First-principles data

compound; symmetry; system; method; remark; result; experiment
orthorhombic Mo3W2Ta3; Pmmm; -; DFT (PBEsol); -; atomic volume 16.2 A^3/atom; -
tetragonal PtRu2Ti; P4/mmm; -; r2SCAN-L; -; calculated energy band gap 0.00 eV; -
trigonal RuTiBr6; P-31m; (0001) plane strained biaxially by +1%; r2SCAN+rVV10; -; "a-axis length 6.537 angstrom; lattice parameter c 5.973 angstrom; D_calc 4.720 g/cm³; average nearest-neighbour interatomic distance 2.518 angstrom; distance from ruthenium to the closest atom in its first coordination shell 2.517 angstrom; longest Ru–X distance (X = first-shell neighbor) 2.517 angstrom"; -
orthorhombic dilithium metasilicate; Cmc2_1; -; r2SCAN meta-GGA; -; E_form -2.78 eV atom⁻¹; formation enthalpy -381.2 kcal/mol (single crystal, 298 K)
tetragonal Pd6MnNb; P4/mmm; -; MACE-MPA-0 (machine-learned potential); -; atomic volume 15.5 A^3/atom; -
triclinic Cd2NiC10N4O8H14Cl4; P-1; -; DSH; doubtful: the run may have ended in a false, metastable or unconverged electronic or spin state; calculated energy band gap 6.18 eV; -
tetragonal CoTa2; I4/mcm; -; EAM (force field); -; incompressibility 161 GPa; -
tetragonal hafnium(IV) oxide; I4_1/amd; keeping the AmO2 lattice; HSE06+BSE; -; "ground-state direct-exciton binding energy 0.634 eV; first bright exciton energy EX 4.969 eV; refractive index at 589 nm including excitonic effects 2.096"; unstrained HfO2 (phase not stated): refractive index 1.95 (infrared)